Q: What does ωB97X-D3(BJ) give for the reactant complex of the gas-phase ligand exchange Ir(EtCp)(cod) + AlH3 → IrH(cod) + AlH2(EtCp) (singlet; cod: 1,5-cyclooctadiene)?
A: The molar entropy at 298 K and 1 bar referenced to the isolated reactants is -166.5 J/(mol K), the internuclear distance R(Ir–Al) of the additional bond between the two reactant fragments is 2.75 Å, the Mayer bond order of the extra iridium–aluminum bond connecting the two reactant fragments is 0.36 and the overall charge on the first reactant's atoms by Hirshfeld (stockholder) partitioning is 0.39 e.

Q: What does r²SCAN+rVV10 give for the polar Pca2₁ phase of Hf0.5Zr0.5O2 with 6.25 cat.% Sn ((111)-oriented film, ε = +2% (biaxial), one Hf15Zr15Sn2O64 special quasirandom structure, monodomain, x1 along the long cell axis, x3 along P referenced to fluorite) (remark: not checked against measurements)?
A: The piezoelectric tensor element e33 is -2.02 C/m2, the piezoelectric tensor element e31 is -3.41 C/m2, the piezoelectric tensor element e32 is -2.20 C/m2, the piezoelectric tensor element e15 is -0.53 C/m2 and the piezoelectric tensor element e24 is 0.56 C/m2.

Task: estimate the r²SCAN+rVV10 result for polar orthorhombic (Pca21) ZrO2 with Lu on 6.25% of the cation sites and compensating vacancies on 1.56% of the O sites ((111) film at 0% biaxial strain, one quasi-random Zr30Lu2O63 cell, uniform polarization reversal with oxygen crossing the cation planes, through Pbcm) (remark: this method missed its lab check; real films switch at far lower fields).
Answer: intrinsic coercive field for forward switching, from the steepest slope of the energy path 15.9 MV/cm and intrinsic Ec from the steepest slope of the path (backward) 14.6 MV/cm

Task: estimate the PBEsol on HSE06 geometries result for Zr at the Y position paired with Si at the Y position (ZrY–SiY) in C-type Y2O3 (charge +1, spin 1/2, on the Y site with 6 O at a mean 2.28 Å and the Y site with 6 O at a mean 2.28 Å, about C1 symmetry, nucleus: Si with 4 O at 1.66 to 1.69 Å, part of the defect, 3.84 Å from the atom with the most spin) (remark: this charge is never the stable one).
Answer: Voronoi spin population of the atom 0.007 electrons

Q: What does DFT-LDA give for wurtzite AlN with Zn on 8.33% of the cation sites and Hf on 8.33% of the cation sites ((0001) film at -3% biaxial strain, one quasi-random Al40Zn4Hf4N48 cell, uniform polarization reversal through the layered hexagonal structure) (remark: the same calculation in r2SCAN+rVV10 missed its lab check; real films switch at far lower fields)?
A: The intrinsic coercive field for forward switching, from the steepest slope of the energy path is 45.9 MV/cm and the intrinsic Ec from the steepest slope of the path (backward) is 45.3 MV/cm.

Task: estimate the RPBE//rev-vdW-DF2 result for loss of a C atom from CHCHCHC* to the Rh(100) surface, leaving CHCHCH* + C* (remark: not checked against measurements).
Answer: reaction energy with each species adsorbed separately -0.53 eV

Q: What does HSE06 on r²SCAN geometries give for a Zn atom (neighbours O at 1.95 and 2.00 Å; H at 1.64 Å; nearest metal Ga at 3.08 Å; 1.64 Å from the defect) at an O vacancy holding one H (charge 0; as H on metal; the missing O was bonded to 4 Zn; nearest metals Zn at 1.9 Å, Zn at 2.0 Å, Zn at 2.1 Å, Zn at 2.4 Å and Zn at 3.6 Å) in a-GaZnO (Ga:Zn = 1:5) (remark: a learned potential made the glass; this form is never the stable one in HSE06)?
A: The s-orbital spin population in the atom's PAW sphere is -0.003 electrons, the p-projected spin density integrated over the atomic PAW sphere is 0.007 electrons and the on-site d spin population (PAW sphere) is 0.005 electrons.

Q: What does r2SCAN meta-GGA give for Ni at the Ge position (NiGe) in alpha-quartz GeO2 (remark: this charge state isn't settled)?
A: The Ni–O nearest-neighbour bond length for charge +5 is 1.80 Å, the off-centre displacement of the Ni atom at charge +5 is 1.81 Å, the Ni–O nearest-neighbour bond length for charge +3 is 1.71 Å, the off-centre displacement of the Ni atom at charge +3 is 0.48 Å, the Ni–O nearest-neighbour bond length for charge 0 is 1.79 Å and the off-centre displacement of the Ni atom at charge 0 is 0.01 Å.

Q: What does RPBE//rev-vdW-DF2 give for SiHCl3* → SiHCl2* + Cl* on Si-terminated Mo3Si(110) with 8.9 Si/nm² preadsorbed (in-plane cell area 1.35 nm²) (remark: it binds differently on the clean surface; the clean surface's value is doubtful)?
A: The TS energy shift, covered minus clean surface, gas-referenced is 0.83 eV.

Q: What does DD-PBE0 on r²SCAN geometries give for an extra Cr atom in amorphous Si3N4 (mean over cells' lowest sites) (remark: not checked against measurements; a learned potential made the glass; the guest binds to a flaw of the glass in some cells)?
A: The (3+/2+) thermodynamic transition level above the valence band edge is 1.08 eV and the (2+/0) thermodynamic transition level above the valence band edge is 2.39 eV.

Task: estimate the DFT (PBEsol) result for the band of the bend of OH bonded to Si (mixed with the Si-O stretch of OH bonded to Si; motion of the slab's own bonds; 2 modes per cell) at the reacting site after the step O-Mo(NMe2)3* → O-MoH(NMe2)2* + MeN=CH2 (earlier: Mo(NMe2)4 binds at O-H and loses NMe2 as HNMe2) on hydroxylated (101) face of α-cristobalite SiO2 with 4.9 OH nm⁻² present as single silanols (in-plane cell area of 1.6 nm²) (remark: not checked against measurements; the product may have lower forms; rough, from few k-points).
Answer: integrated IR absorption intensity per cell, summed over both in-plane polarisations 76 km/mol

Task: estimate the r²SCAN+rVV10 result for Ir on Ge's site in cristobalite-like GeSe2 in I-42d.
Answer: Ir–Se nearest-neighbour bond length for charge +1 2.34 Å, off-centre displacement of the Ir atom at charge +1 0.03 Å, Ir–Se nearest-neighbour bond length for charge 0 2.35 Å, off-centre displacement of the Ir atom at charge 0 0.15 Å, Ir–Se nearest-neighbour bond length for charge -1 2.35 Å and off-centre displacement of the Ir atom at charge -1 0.72 Å